The (100) surface of AgCr2O4 [Fd-3m] was studied in r2SCAN, where its adsorption energy of whole H2 in r2SCAN equals -0.20 eV.
Within r2SCAN, a (131)-oriented YGe3 surface [#63] is found to have an adsorption energy of whole H2 in r2SCAN of -0.21 eV.
Within r2SCAN, a (21-31)-oriented Lu3ScO6 surface [#148] is found to have an adsorption energy of whole H2 in r2SCAN of -0.23 eV.
Within r2SCAN, the (100) surface of CaTh3CN3 [Pm-3m] is found to have an adsorption energy of whole H2 in r2SCAN of -0.08 eV.